copper substituting for aluminum at the Σ7 (321)[1̄11] symmetric tilt grain boundary in CsCl-type NiAl (on the Al site under the strongest compression, 1 solute/0.92 nm²) was studied in DFT (r2SCAN) (remark: not checked against measurements), where its solute segregation energy, referenced to a substitutional site in bulk NiAl (negative values favour segregation) equals -0.28 eV.